Calculated properties

HoFe3(BO3)4 (R32) / r2SCAN+U / shear elastic modulus: 62 GPa / Young modulus: 167 GPa
GeSc₂ (Pnma, No. 62) / DFT (r2SCAN) / shear elastic modulus: 43 GPa / Young modulus: 107 GPa
β-copper pyroarsenate / DFT (r2SCAN) / shear elastic modulus: 40 GPa / Young modulus: 103 GPa
gold triiodide (AuI₃) (P2₁/c, No. 14) / r2SCAN+rVV10 / shear elastic modulus: 6 GPa / Young modulus: 17 GPa